DFT results

orthorhombic MgPdGa (100) surface (Pnma), 11.6 Å thin film
functional: DFT (LDA)
workfunction: 3.69 eV